rev-vdW-DF2 gives CCC adsorbed on Co/Si-terminated CoSi2(110) a shortest bond from adsorbate C to surface Co of 1.90 Å, a shortest bond from adsorbate C to surface Si of 1.91 Å and a C-C bond length within the adsorbate of 1.31 Å.